First-principles data

ScNbCoRu [P4mm] by r²SCAN => Bader partial charge averaged over Sc sites 1.49 e, Bader partial charge averaged over Nb sites 1.05 e, Bader partial charge averaged over Co sites -1.08 e, Bader partial charge averaged over Ru sites -1.45 e
AlCr₄Ta [F-43m, cubic] by r²SCAN => first-neighbor distance r(Cr–Cr) 2.38 Å, shortest Cr–Al distance 2.81 Å, shortest Ta–Cr distance 2.82 Å